First-principles data

[r2SCAN-D4/SMD//B3LYP-D4] the aqueous cleavage of the Sc-O bond of ScF2(H2O)-OSc(OH)2(H2O) (a cluster model of Sc2O3) by H2O2 (keeping its O-O bond), 3 further explicit waters, etchant at 1 mol/L, an alternative to the lowest path found, a path on which the metal first binds the new group (remark: this method missed its lab check; the metal has fewer neighbors than in many solids, so may react far more easily than its film; the metal may hold too few waters; ωB97M-V's barriers on metals are below measured ones; forms with a further bridge, which can be much lower, were left out): Gibbs free energy of activation ΔG‡ at 25 °C for the greatest climb from the reactants or any previously reached minimum = 50.1 kJ/mol
[PBEsol on HSE06 geometries] monoclinic zirconium oxide, vacancy-La pair (Va_O–La_Zr), charge 0, spin 1/2, on the O site with 3 Zr at a mean 2.09 Å, about C1 symmetry, nucleus: Zr with 7 O at 2.04 to 2.29 Å, 3.46 Å from the atom with the most spin (remark: hardly checked against measurements for such a metal; the orbital term is left out, and may be large; the isotropic part lacks core polarization): ⁹¹Zr anisotropic hyperfine coupling constant b (A∥ = a + 2b) = -0.73 MHz
[r2SCAN molecular dynamics] H-terminated Si(111) (one H per surface Si) after addition of 1.7 HF per nm², recoil ejection of Si(SiH)F2 from the surface, 24.88 eV of recoil energy imparted along the outward normal to the entire Si(SiH)F2 moiety, attached via 3 Si–Si bonds with its Si lying 2.98 Å beneath the topmost atom, 1.15 nm² simulation cell, 0 K, single run: peak restoring force on the Si(SiH)F2 group = 4.99 eV/Å, outward z-displacement of Si(SiH)F2 at the point of maximum force = 1.39 Å, polar emission angle of SiF2(SiH) on clearing the surface = 0 deg, in-plane translational energy of SiF2(SiH) on leaving the surface = 0.00 eV, rotational and vibrational kinetic energy of SiF2(SiH) on leaving the surface = 0.64 eV, lattice kinetic energy as the departing SiF2(SiH) clears the slab = 0.23 eV
[PBEsol on HSE06 geometries] 4H-SiC in P63mc, interstitial Pt, 4H polytype, charge -1, spin 1/2, about C1 symmetry, nucleus: Si with 4 C at 1.87 to 1.90 Å and 1 Si at 2.54 Å, 2.54 Å from the atom with the most spin (remark: the isotropic part lacks core polarization): Si-29 contact hyperfine constant = -34.3 MHz, axial spin-dipolar term b of the ²⁹Si A-tensor (A∥ = a_iso + 2b) = -0.93 MHz
[HSE06] α-quartz silicon dioxide in P3221, Pb on the Si site (Pb_Si), charge -1, spin 1/2, about C1 symmetry, nucleus: Pb with 4 O at 2.10 to 2.18 Å, part of the defect and with the most spin (remark: the isotropic part lacks core polarization): isotropic hyperfine splitting constant of ²⁰⁷Pb = 32932 MHz, anisotropic ²⁰⁷Pb hyperfine constant b (A∥ = a + 2b) = 70.8 MHz
[r2SCAN with semicore states] amorphous In-Ga-Zn-O (In:Ga:Zn = 1:3:2), O atom (bonded to 2 Ga and 2 Zn at 1.87 to 2.26 Å), pristine structure from quench run 6 (remark: such values missed their lab check; a learned potential made the glass): ¹⁷O QCC (C_Q) = 3.05 MHz
[ωB97M-V//ωB97X-D3(BJ)] gas-phase protolysis Sc(MeCp)3 + N2H4 → Sc(NH2NH)(MeCp)2 + MeCpH, MeCpH: 1-methylcyclopentadiene: Eckart tunneling correction factor for the highest transition state at 100 °C = 3.2, Eckart tunneling correction factor for the highest transition state at 200 °C = 2.1, Eckart tunneling correction factor for the highest transition state at 300 °C = 1.7, Eckart tunneling correction factor for the highest transition state at 400 °C = 1.5
[rev-vdW-DF2//r2SCAN+rVV10] clean α-Al2O3(0001), etch step Cl2(g) → Cl (on 1 Al) + Cl (on 1 O), with the surface's O-Al formed (Cl2 breaking its Cl-Cl bond), cell area 1.37 nm² (remark: not checked against measurements): reactant adsorption energy before reaction (negative means binding) = -0.64 eV, energy change from the separated reactants to the product = -0.77 eV
[ωB97M-V/SMD//B3LYP-D4] aqueous cleavage of the Ge-Ge bond of GeH-Ge at a corner of a ten-atom cage cut from germanium and capped with H, as on a (111) face (a cluster model of germanium) by water, adduct-free direct route in pure H₂O, 3 explicit waters in addition to the reactants (remark: this method missed its lab check; rough, as its top isn't a saddle; ωB97M-V's barriers for Ge and SiGe are far above those from measured etch rates): Gibbs free energy of activation ΔG‡ at 25 °C for the greatest climb from the reactants or any previously reached minimum = 162.0 kJ/mol, log10 of the per-bond transition state theory rate in s⁻¹ at 25 °C in pure H2O = -15.6
[r2SCAN+rVV10//rev-vdW-DF2] elementary step CH2C(CH2)NH2* → CH2C(CH2)NH* + H* on the Al/Cu-terminated η2-CuAl(001) surface, with cell axes ordered b < c < a (remark: not checked against measurements): ΔE_r (each adsorbed species calculated separately) = -0.33 eV
[r²SCAN] O interstitial in amorphous In-Ga-O (In:Ga = 2:1), at a site where it rests at charge 0 as a peroxide ion, with O bonded to Ga at 2.14 Å, In at 2.24 Å, In at 2.44 Å, and O bonded to Ga at 2.05 Å, In at 2.23 Å, In at 2.40 Å, In at 2.63 Å (remark: a learned potential made the glass; not checked against measurements, and a related check on crystals missed; one site in one model): (0/2-) CTL above the VBM = 0.43 eV
[optB88-vdW on rev-vdW-DF2 geometries] bare Au(111), ordered monolayer of the carboxylic acid C12H22O2 (R-COOH → RCOO* + ½ H2, R = undec-10-enyl), 5.49 molecules per nm², 2 per cell (remark: not checked against measurements; noisy by about 0.05 eV; without the herringbone reconstruction): Φ_bare = 5.49 eV
[rev-vdW-DF2] CH3 loss from Al(acac)(CH3)2* giving Al(acac)(CH3)* + CH3* on Mo(321), acac: acetylacetonate (remark: this method missed its lab check): transition-state energy relative to the adsorbed reactant = 0.16 eV, transition-state energy referenced to the vapor-phase reactant = -3.43 eV
[PBEsol on HSE06 geometries] HfO2 in Pca21, La on Hf's site next to Zr on Hf's site, charge 0, spin 1/2, about C1 symmetry, nucleus: Zr with 7 O at 1.98 to 2.31 Å, part of the defect, 3.69 Å from the atom with the most spin (remark: a lower, rearranged state exists; the electron may be partly the host's own; the isotropic part lacks core polarization): ⁹¹Zr anisotropic hyperfine coupling constant b (A∥ = a + 2b) = -0.03 MHz
[rev-vdW-DF2 on r2SCAN+rVV10 geometries] glassy TiSi2O6, one NH3 molecule (remark: not checked against measurements; a learned potential made the glass; in some cells one of the path's saddles is unconfirmed, so the barrier may be too low, or a lower path may be missing, or counted from a lower form of the glass): median permeation barrier over 5 cells (highest point on the lowest-barrier path through the glass, relative to the free gas) = 0.48 eV, overall diffusion barrier along the optimal minimum-energy path (MEP) through the glass, referenced to the lowest-energy site (5-cell median) = 1.47 eV
[rev-vdW-DF2//r2SCAN+rVV10] Si0.5Ge0.5(100)-(2×1), with one F on each dimer atom, etch step (*Si)SiF3 + *Ge-F → *Si + *Ge + SiF4(g) (SiF4 leaving, with a neighbour's F; once the site has reacted with 2 F2), at a site where one Si atom starts bonded to F at 1.56, F at 1.59, F at 1.60, Si at 2.34 Å, 1.22 nm² cell (remark: not checked against measurements; one random arrangement of the alloy; the atom is taken from another neighbour than the equation's): ΔE to separated products, best site found = -0.24 eV
[r2SCAN + spin-orbit coupling + Boltzmann transport] YCoSi2 in Cmcm (remark: the same calculation in r2SCAN missed its lab check): electron mean free path in the a direction at 295 K, as the ρλ product over the electron-phonon resistivity = 5.40 nm, electron mean free path λ along b at 295 K, from the ρλ product and the phonon-limited resistivity = 4.51 nm, electron mean free path in the c direction at 295 K, as the ρλ product over the electron-phonon resistivity = 5.52 nm, current-weighted electron MFP along a at 295 K = 6.02 nm, b-axis electron mean free path at 295 K (current-weighted average) = 4.64 nm, c-axis electron mean free path at 295 K (current-weighted average) = 5.96 nm
[r2SCAN-D4/SMD//B3LYP-D4] the aqueous cleavage of the Ta-O bond of TaO(OH)2-OTaO(OH)2 (a cluster model of Ta2O5) by H2PO4⁻, 3 further explicit waters, etchant at 1 mol/L, a path on which the metal first binds the new group (remark: this method missed its lab check; the metal has fewer neighbors than in many solids, so may react far more easily than its film; the metal may hold too few waters; ωB97M-V's barriers on metals are below measured ones; forms with a further bridge, which can be much lower, were left out): Gibbs free energy barrier at 25 °C (largest rise from the reactants or any preceding minimum, including off-path minima) = 57.3 kJ/mol, common logarithm of the transition-state theory (TST) rate per bond per second in 1 molar etchant at 25 °C = 2.8
[HISS] interstitial H in amorphous In-Ga-Zn oxide (In:Ga:Zn = 1:2:1), 171-atom sample no. 6, Fermi level at the conduction band minimum, against ½H2 (remark: a learned potential made the glass; not checked against measurements): defect formation energy at the lowest-energy site, q = +1 = -0.54 eV, E_form at the most stable site (q = -1, hydride only for q = -1) = 0.32 eV
[rev-vdW-DF2] single Hf atom adsorbed on monolayer 1T-HfS2 (remark: the same calculation in r2SCAN+rVV10 missed its lab check on metal adatoms): adsorption energy relative to the free atom (negative = bound) = -5.033 eV
[HSE06] alpha-quartz GeO2 in P3121, As migration by the interstitial mechanism, path: the lowest for long-range travel, charge -1 (remark: a rival form or path lies close; not checked against measurements): ΔV_m (> 0 if the migration barrier rises under compression) = 12.1 Å³, rate of change of the diffusion barrier with equibiaxial tensile strain in the (001) plane = -57 meV/%, (∂E_m/∂ε)_min over orientations, uniaxial stress along [100], tension positive = -70 meV/%, maximum strain derivative of the migration barrier over orientations, uniaxial stress along [100] (tensile strain positive) = 3 meV/%
[optB86b-vdW] MgI2 bilayer with antiparallel layers shifting laterally from AbC AcB to AbC BaC stacking order, stacking listed bottom to top, anions in uppercase (remark: the same calculation in r2SCAN+rVV10 missed its lab check; sensitive to the choice of valence shells): width of a shear domain wall in the Frenkel–Kontorova model = 3.25 nm
[r2SCAN+rVV10] a free-standing (-111) film of 6 cation layers cut from monoclinic (P21/c) Hf0.5Zr0.5O2, Hf and Zr in alternate planes, with 2 H2O taken up on each face, doped with 1 Ge for Hf per 44 Å² cell, dopants in the outermost cation layer at the face with the higher vacuum level before doping (remark: not checked against measurements; includes a lasting rearrangement of the host): mean CN_eff(Ge) = 4.9, mean distance from Ge to its bonded neighbours = 1.841 Å, average Bader charge on the germanium atoms = 2.50 e, average change in the vectors between bonded atoms far from any dopant = 0.02 Å
[PBEsol on rescaled r2SCAN geometries] Al in Fm-3m, Ti-H pair (Ti on Al's site and interstitial H), 108-site supercell, 3.42 Å apart, sharing 2 host neighbours, H beside 4 Al (remark: not checked against measurements; may not be converged with the k-mesh): binding energy (positive for attraction) = 0.034 eV
[harmonic transition-state theory on optB88-vdW//rev-vdW-DF2] elementary step N2H4* → NH2NH* + H* on PF3-covered Rh(111) with 3.0 preadsorbed PF3 per nm², A = 1.01 nm² (remark: the same calculation in rev-vdW-DF2 missed its lab check on clean surfaces' barriers): decadic logarithm of the forward rate coefficient in s⁻¹ at 200 °C = 4.4, decadic logarithm of the forward rate coefficient in s⁻¹ at 300 °C = 5.9, decadic logarithm of the forward rate coefficient in s⁻¹ at 400 °C = 6.9, lg(k_rev/s⁻¹) at 300 °C, site-normalised, unit coverages = 3.5
[r²SCAN] amorphous In-Ga-Zn-O (In:Ga:Zn = 2:3:1), Ga atom (bonded to 4 O; 3.08 Å from the defect) at interstitial H (charge +1; as a hydroxyl; nearest metals Zn at 2.3 Å, Ga at 2.6 Å, In at 2.6 Å, In at 2.7 Å and Ga at 2.9 Å) (remark: such values missed their lab check; a learned potential made the glass): ⁷¹Ga quadrupole coupling constant (C_Q) = 17.0 MHz, EFG tensor asymmetry = 0.65
[r²SCAN] beta-trisilicon tetranitride, Ti-Mg pair (Ti_Si–Mg_Si), charge -1, C1 symmetry, local vibrational mode: the 2nd highest of 4, mostly of atoms other than the defect's Mg (remark: may lie within the host's longitudinal optical band): fraction of the mode's kinetic energy on an N atom 1.93 Å from the defect's Mg (larger fraction of 2 such atoms) = 0.29, proportion of the vibrational mode's kinetic energy carried by an N neighbour 1.93 Å away from the Mg of the defect (lesser share of 2 such neighbours) = 0.26
[harmonic transition-state theory on rev-vdW-DF2] Ir(CH2CHCH2)3(ads) → Ir(CH2CHCH2)2(CH2CCH2)(ads) + H(ads) on Ir(111) at an O precoverage of 7.4 nm⁻², A = 1.61 nm² (remark: this method missed its lab check on clean surfaces' barriers; the barrier may be far too high, as the path may not begin at the reactant's lowest pose; may be too fast, as any rise to the separated fragments isn't counted): decadic logarithm of the forward rate coefficient in s⁻¹ at 200 °C = 6.9, decadic logarithm of the forward rate coefficient in s⁻¹ at 300 °C = 8.0, decadic logarithm of the forward rate coefficient in s⁻¹ at 400 °C = 8.8
[RPBE//rev-vdW-DF2] reaction Hf(N(CH3)2)3Cp(NH)* → Hf(N(CH3)2)3(Cp)* + NH* on Hf/N-terminated HfN(100) (remark: a much lower path may exist): transition-state energy relative to the adsorbed reactant = 2.61 eV
[DD-r2SCAN] β-Ga2O3 in C2/m, Zn on Ga's site next to Zn on Ga's site, in its lowest form at each charge (remark: the supercell may bias an open shell's anisotropy; not checked against measurements): lowest eigenvalue of the elastic dipole tensor in charge state -1, with the Fermi level at the VBM (positive for lattice expansion) = 6.7 eV, intermediate principal value of the force dipole tensor (elastic dipole, positive for dilation of the crystal) in the -1 charge state, E_F at the valence band top = 7.0 eV, largest principal value of the elastic dipole tensor in charge state -1 with the Fermi level at the VBM (positive for lattice expansion) = 9.7 eV
[LAK on r2SCAN geometries] amorphous oxide of Ga and Zn in the atomic ratio 1:1, O atom (bonded to 2 Ga and 1 Zn at 1.84 to 1.94 Å), pristine structure from quench run 7 (remark: such values missed their lab check; a learned potential made the glass): ¹⁷O QCC (C_Q) = 3.71 MHz
[r2SCAN on HSE06 geometries] cubic Y2O3 in Ia-3, Co on Y's site, charge +2, spin 3, on the Y site with 6 O at a mean 2.28 Å, about C1 symmetry, nucleus: O with 4 Y at 2.20 to 2.37 Å, 5.39 Å from the atom with the most spin (remark: a lower, rearranged state exists; in a test radical the isotropic part was over 25% off the all-electron value): a_iso(¹⁷O) = -2.64 MHz, anisotropic part b of the ¹⁷O hyperfine interaction (A∥ = a_iso + 2b) = -2.28 MHz